* ordered W0.5Mo0.5O3 (P2_1/c), interstitial copper atom (Cu_{i}): r2SCAN+U volume that one added Cu atom takes up -8.2 Å³, change of the cell's net moment with one Cu atom added 0.00 μB